First-principles data

1. amorphous oxide of Ga and Zn in the atomic ratio 1:1, O atom (neighbours Ga at 1.84 Å (which has 4 O), Zn at 1.87 Å (3 O), Zn at 1.91 Å (4 O); 3.13 Å from the defect) at an O vacancy holding one H (charge +1; as H on metal; the missing O was bonded to 1 Ga and 2 Zn; nearest metals Ga at 1.7 Å, Zn at 2.0 Å, Zn at 2.2 Å, Zn at 2.9 Å and Zn at 3.8 Å): HSE06 on r2SCAN geometries (remark: such values missed their lab check; a learned potential made the glass) ¹⁷O quadrupole coupling constant (C_Q) 5.38 MHz, η$_{Q}$ 0.77
2. adsorbate-free Si(001)-(2x1), band of the symmetric Ge-H stretch of GeH2 bonded to Ge (one mode per cell) at the reacting site after the step Ge2H6(g) → Ge2H5* + H* (at neighbouring atoms of two dimers in one row (bare Si and bare Ge)), 2.4 nm² surface cell: GGA-PBEsol (remark: the product may have lower forms) average length of the bonds undergoing the stretching vibration 1.534 Å